Computed values

Within r2SCAN+rVV10, the reaction Si-N + HCl → Si-Cl + H-N of one molecule with one Si-N bond in amorphous SiOCN with 11% H (modelled as Si40O40N18C10H14) (at one 1.69 Å bond picked for a low transition state, with the attacked Si bonded to 2 O and 2 N, and the leaving N to 1 H and 2 Si at angles of 117° and 135° to the bond, before the molecule comes) (remark: the glass is a bond-switching model) is found to have a Bader charge on the attacked Si atom of 3.18 e and an AIM charge on the departing nitrogen atom of -1.97 e. Within RPBE//r2SCAN+rVV10, the etch step (*Si)3SiBr + HBr(g) → (*Si)2SiBr2 + *SiH (HBr breaking the Si-Si back bond) on (111)-oriented silicon in which every top surface atom carries one H atom (A_cell = 1.15 nm²) (remark: not checked against measurements; other bonds change too) is found to have a product energy minus the sum of the isolated reactant energies of 1.02 eV. the F-43m SiGe host with thallium incorporated at 3.12% of the germanium lattice positions (7.3×10²⁰ cm⁻³) (non-SOC calculation, ordered alloy host at its undoped r2SCAN lattice constants, periodic neutral impurity array) was studied in r2SCAN (remark: not checked against measurements), where its doped-to-undoped band velocity ratio at the Fermi surface, corrected for supercell band folding equals 0.98, its spectral weight retained by the unfolded band at E_F equals 76 %, its Tl contribution to the band at the Fermi level equals 8.3 % and its replaced-atom character of the undoped band at the Fermi surface equals 1.9 %. Within RPBE on r2SCAN geometries, Ir on Sc's site in Al3Sc (Pm-3m) (remark: not checked against measurements) is found to have a solution energy of Ir relative to bulk Ir and bulk Sc of 1.13 eV. Within r2SCAN+rVV10, Ti(NEtMe)4 adsorbed on α-cristobalite SiO2(101) with 4.9 single silanols per nm² (molecularly adsorbed at 0.61 per nm²) (remark: at best metastable, as a reacted form is lower in r2SCAN+rVV10) is found to have a Bader charge on the adsorbate (net, positive for electron loss) of 0.16 e and a vacuum-level change caused by the adsorbate of -1.02 eV. the aqueous cleavage of the B-O bond of BF2-OSi(OH)3 (a cluster model of borosilicate glass) by water (3 further explicit waters, in pure water, associative path) was studied in ωB97M-V/C-PCM//B3LYP-D4 (remark: this method missed its lab check), where its ΔG_RC relative to isolated reactants (T = 25 °C) equals 8.2 kJ mol⁻¹, its ΔG(INT1, adduct) at 25 °C relative to separated reactants equals -30.9 kJ mol⁻¹, its relative Gibbs energy of TS2 (3 H transfers, 25 °C, separated reactants = 0) equals -5.0 kJ mol⁻¹, its free energy of intermediate 2 (an adduct) with respect to the isolated reactants at 25 °C equals -8.4 kJ mol⁻¹, its ΔG(TS3, B–O cleavage) vs. separated reactants at 25 °C equals 6.8 kJ mol⁻¹ and its Gibbs free energy of the product complex relative to the separated reactants at 25 °C equals -18.3 kJ mol⁻¹. A surface Ni atom (bonded to 8 Al and 6 Ni; 2.1 Å below the surface's top heavy atom; one of 8 alike) of clean NiAl(110) was studied in RPBE ΔSCF on r2SCAN+rVV10 geometries (remark: its lab check passed, but had no case like this), where its Ni 2p3/2 core-level binding energy relative to E_F (calibrated against one experimental peak) equals 852.82 eV and its XPS chemical shift of Ni 2p3/2 from the substrate component equals -0.05 eV. an O vacancy with added N near the interface of amorphous HfO2 on amorphous InGa3Zn2O8 (2.5 Å into the amorphous InGa3Zn2O8 from interface 1) was studied in HSE06 (remark: one site in one model), where its net spin polarization N↑ − N↓ in charge state +3 equals 0.00 μB, its distance from the N atom to its nearest bonded neighbor, O, in the +3 charge state equals 1.39 Å and its IAO charge on the nitrogen atom (q = +3) equals -0.12 e. Within r2SCAN+rVV10, W(CO)₆ adsorbed on the hydroxylated (1̄11) surface of monoclinic HfO₂ carrying 2.3 terminal OH, 2.3 bridging OH and 2.3 H₂O per nm² (molecularly adsorbed at 0.76 per nm²) is found to have a shortest O(adsorbate)-Hf(surface) bond length of 2.57 Å, a smallest H-acceptor separation among surface-donated O-H···O hydrogen bonds of 2.26 Å and a largest Δd(W-C) on adsorption of -0.023 Å. An O atom (bonded to 3 In; 2.76 Å from the defect) at interstitial H (charge -1; as a hydroxyl; nearest metals In at 2.4 Å, In at 2.5 Å, In at 2.6 Å, In at 2.7 Å and In at 2.9 Å) in amorphous 10:1:1 indium-gallium-zinc oxide was studied in r2SCAN (remark: not checked against measurements; a learned potential made the glass; the structure isn't a minimum in HSE06; it may ionize in a larger cell; metals trap two of the electrons, and in HSE06 such forms are almost never as stable as charge +1; includes a lasting rearrangement of the glass; without the cell's charged background, about 0.2 eV higher per unit of positive charge; with the core hole its sign may differ), where its initial-state contribution to the O 1s binding energy shift from the average over O atoms in the defect-free film equals 0.06 eV and its O 1s BE shift (initial state only, same atom, defective minus pristine) equals 0.22 eV. Mg_Al at the (112̄0) prismatic stacking fault in aluminum nitride (No. 186) (fault vector 1/2[11̄01], defect charge q = -1) was studied in r2SCAN, where its magnesium Bader net charge at the nearest site to the fault plane equals 1.69 e, its nearest-neighbor distance of Mg on the site nearest the fault plane equals 1.987 Å, its QTAIM charge of Mg at a site remote from the fault equals 1.69 e and its nearest-neighbor distance of Mg far from the fault equals 2.023 Å. Within harmonic transition-state theory on RPBE//rev-vdW-DF2, SiFCH₃(a) → CH₃(a) + SiF(a) at the Si-terminated NiSi₂(111) surface is found to have a log10 of the forward rate constant in s⁻¹ at 200 °C of -1.3, a log10 of the forward rate constant in s⁻¹ at 300 °C of 1.1, a log10 of the forward rate constant in s⁻¹ at 400 °C of 2.8 and a log10 of the site-normalized backward rate constant in s⁻¹ at unit coverages, 300 °C of 0.5. Within a collision-limit estimate on ωB97M(2)//PBE0-D3(BJ), the gas-phase reaction GeCl3(OMe) → GeCl2(OMe) + Cl (remark: not checked against measurements) is found to have a log10 of the upper limit to the high-pressure-limit rate constant (s⁻¹) at 200 °C of -24.8, a log10 of the upper limit to the high-pressure-limit rate constant (s⁻¹) at 300 °C of -17.4 and a log10 of the upper limit to the high-pressure-limit rate constant (s⁻¹) at 400 °C of -12.3. Within HSE06, K adatom on a freestanding 2H-MoTe₂ monolayer (remark: such sites, shapes and spins missed their lab check) is found to have a total magnetic moment (spin only) in charge state +1 of 0.0 μB, a shortest K–Te interatomic distance at charge +1 of 3.56 Å, a K height above the top atomic layer in charge state +1 of 2.90 Å, a Bader net charge on potassium in charge state +1 of 0.90 e, a shortest K–Te interatomic distance at charge 0 of 3.42 Å and a K height above the top atomic layer in charge state 0 of 2.73 Å. ZrO₂ (T phase, P42/nmc symmetry) (epitaxially strained to the (001) plane of the polar phase at -1% biaxial strain, in its own lowest-energy orientation) was studied in HSE06 on r2SCAN+rVV10 geometries (remark: not checked against measurements), where its HOMO energy relative to the polar Pca2_1 film, anion-aligned equals -0.18 eV and its ΔE_C relative to the polar Pca21 film (aligned at the anions) equals 0.04 eV. a superlattice of alternating rutile TiO₂ and SiO₂ layers in the (110) orientation (2 and 1 cation planes in turn, stress-free, space group Cmmm, the ideal rutile cell's axes a ≤ b) was studied in PBEsol (remark: not checked against measurements; functionals give different space groups), where its lattice parameter along the a axis equals 4.487 Å, its b-axis lattice constant equals 4.487 Å, its cell length c equals 2.849 Å, its V_cell/Z equals 28.69 Å^3 and its greatest deviation of any interaxial angle from 90° equals 0.2 deg. Within r2SCAN + T-matrix and Boltzmann transport, F_As in c-boron arsenide (1 x 10^20 uncharged defects per cm³, fluorine relaxed away from the ideal site) (remark: this method missed its lab check) is found to have an average defect scattering rate of 1.5 THz phonons from mass contrast alone of 0.12 ns⁻¹, an average defect scattering rate of 2 THz phonons from mass contrast alone of 0.36 ns⁻¹, an average defect scattering rate of 3 THz phonons from mass contrast alone of 1.8 ns⁻¹, an average defect scattering rate of 4 THz phonons from mass contrast alone of 6.1 ns⁻¹, an average defect scattering rate of 6 THz phonons from mass contrast alone of 36 ns⁻¹ and an average defect scattering rate of 8 THz phonons from mass contrast alone of 58 ns⁻¹. the gas-phase dissociation Ru(PF3)2 → Ru(PF3) + PF3 was studied in ωB97M-V//ωB97X-D3(BJ) (remark: not checked against measurements; a ground state's spin is unsure), where its BDE(0 K) equals 1.52 eV. Migration of the Mn interstitial in bixbyite indium(III) oxide (No. 206) (path: the lowest for long-range travel, charge +2) was studied in r2SCAN (remark: the supercell may bias an open shell's anisotropy; not checked against measurements), where its activation energy for migration under hydrostatic strain, volume change -1.5% equals 0.808 eV, its activation energy for migration under hydrostatic strain, volume change +1.5% equals 0.629 eV, its E_m at -2% biaxial (001) in-plane strain, most favourable orientation equals 0.755 eV, its E_m at +2% biaxial (001) in-plane strain, most favourable orientation equals 0.507 eV, its activation energy for migration in the most favorable orientation, uniaxially stressed along [110] to -1% strain equals 0.687 eV and its activation energy for migration in the most favorable orientation, uniaxially stressed along [110] to +1% strain equals 0.647 eV. Within r2SCAN+rVV10, the Si₀.₅Ge₀.₅(100)-(2×1) surface with one H on each dimer atom, after F has replaced 0.8 H per nm² (1.23 nm² slab cell) (remark: one random arrangement of the alloy) is found to have a N_broken (back bonds, per cell) of 0.0. Within CCSD(T)//ωB97X-D3(BJ), H atom loss from gaseous HNiPr₂ to form (CH₃)₂CHNHC(CH₃)₂ (parent molecule: diisopropylamine) (remark: not checked against measurements) is found to have a BDE(0 K) of 3.83 eV. Within HSE06 on r2SCAN geometries, an In atom (bonded to 5 O at 2.03 to 2.31 Å) in amorphous InGaZnO4 of low density (4.75 g/cm³) (defect-free, quenched sample 7) (remark: such values missed their lab check, which had only other elements; a learned potential made the glass) is found to have a ¹¹⁵In NMR quadrupolar coupling parameter C_Q of -434 MHz. Within DD-PBE0 on r2SCAN geometries, an Ga atom inserted into amorphous Si₃N₄ (net charge +2, Fermi energy at midgap, cell average over ground-state sites) (remark: not checked against measurements; a learned potential made the glass; the guest binds to a flaw of the glass in some cells; the glass settled further in some cells; charge or spin leaves the guest in some cells) is found to have a solution energy referenced to the isolated Ga atom of -0.77 eV. Within HSE06-D3(BJ) on r2SCAN+rVV10 geometries, one HF molecule on free-standing monolayer h-BN with a divacancy (dissociated and chemisorbed) (remark: bonds of the sheet break open; one such state, which may not be the lowest) is found to have a calculated band gap at Γ for a periodic sheet of 70 atoms of 4.57 eV.